Calculations on an ordered monolayer of the carboxylic acid C19H38O2 (R-COOH → RCOO* + H*, R = octadecyl, H* on a surface anion) on clean RuO2(110) surface (molecules packed at 3.4 per nm², 2 to a cell) with BEEF-vdW on rev-vdW-DF2 geometries (remark: not checked against measurements; r2SCAN+rVV10's magnetism here may be an artefact; without spin, though the layer may be magnetic) yield an average reaction energy per adsorbate (uncoated surface and gas as reference, negative = favourable) of -3.12 eV.
Calculations on the reaction N2H4 → NHNH2* + H* (dissociative adsorption) on clean InAs(110) (1.57 nm² slab cell) with rev-vdW-DF2//r2SCAN+rVV10 (remark: r2SCAN+rVV10 missed its lab check on barriers) yield a ΔE‡ (from the adsorbed state) of 1.84 eV, a ΔE_TS with reactants at infinite separation as reference of 0.76 eV and a reverse activation barrier E_a(rev) of 0.23 eV.
With DD-PBE0 on HSE06 geometries, we obtain for a defect pair of the H interstitial and substitutional Sc on the Hf site in monoclinic hafnium(IV) oxide (charge +1, spin 1/2, about C1 symmetry, nucleus: O with 1 H at 1.84 Å, 2 Hf at 2.05 to 2.18 Å and 1 Sc at 2.11 Å, 2.69 Å from the atom with the most spin) a Fermi contact hyperfine coupling a_iso of ¹⁷O of -14.1 MHz, an electron–nuclear dipolar coupling constant T for ¹⁷O (A∥ = A_iso + 2T) of -13.0 MHz, a ¹⁷O quadrupole coupling constant of -1.23 MHz and an atomic spin population (Voronoi partitioning) of 0.077 electrons.
Calculations on C trapped at a vacancy of B in titanium diboride (TiB2) [P6/mmm] (C coordinated by 3 B, vacancy formation energy included, C from CH4 releasing H2, removed B referenced to elemental B) with RPBE on rescaled r2SCAN geometries (remark: not checked against measurements) yield an E_sol (no ZPE) of 2.88 eV and an energy of solution corrected for zero-point vibrations using r2SCAN frequencies of 2.34 eV.